Calculated properties

Within ωB97X-D3(BJ), gaseous WCl4(OiPr)2 (name: tetrachlorodiisopropoxotungsten) is found to have a largest Cl–W–O bond angle of 95 deg and a θ_O-W-O of 166 deg.